DFT results

DFT (r2SCAN) gives a neutral N vacancy defect in B1 yttrium nitride (N-rich) a defect formation energy of 2.89 eV.
DFT (r2SCAN) predicts that monoclinic Sc2RuGe2 (20-1) (C2/m, monoclinic) has an E_vac − EF of 3.35 eV.